Simulation summary

| Crystal | Space group | System | Functional | Result |
|---|---|---|---|---|
| Cs2WSe4 | Pnma | (001) surface | r2SCAN+rVV10 | surface formation energy 0.19 J m-2 |
| La3Th3Si4 | Amm2 | - | DFT (r2SCAN) | B_0 75 GPa |
| MnRu3 | P6_3/mmc, no. 194 | - | r2SCAN, harmonic | softest optical mode frequency at the Γ point (r2SCAN, negative for an unstable mode) 125 cm-1; max. phonon frequency at q = 0 (r2SCAN, without NAC) 235 cm-1; r2SCAN frequency of the softest cell-doubling mode (imaginary shown as negative) 94 cm-1; r2SCAN most negative phonon frequency (0 if no imaginary modes) 0 cm-1; maximum phonon frequency (r2SCAN) 265 cm-1; first moment of the normalized r2SCAN phonon density of states 186 cm-1 |
| Y2PtSn | Fm-3m, no. 225 | - | r2SCAN+rVV10 | net magnetization 0.00 μB/atom |
| CuCr2O4 | I41/amd | - | spin-polarised G0W0@HSE06 (with r2SCAN+U's spin-orbit coupling added) | energy separation between spin-up and spin-down conduction band minima from one-shot GW on HSE06 with spin-orbit interaction 1.60 eV; HSE06+G0W0 band gap with spin-orbit coupling 2.69 eV; offset of the lowest unoccupied d level above the conduction band edge from HSE06-based G₀W₀ including spin-orbit coupling 0.00 eV |
| ordered Sr0.5Ca0.5TiO3 | Cmcm, no. 63 | (001) surface | DFT (r2SCAN) | surface formation energy 1.21 J m-2 |
| SrRuO4 | I4_1/a, no. 88 | j: 1.24, double counting: following, bands: r2scan, kelvin: 600 | r2SCAN+DMFT at 600 K with J = 1.24 eV | DMFT magnetic-ion character of the band-edge states (lesser of the two edge values, 0 if there is no gap or a broad band defines it) 43 % |
| clinopyroxene CaMnGe2O6 | - | - | r2SCAN+U | average volume per atom 12.4 Å^3/atom |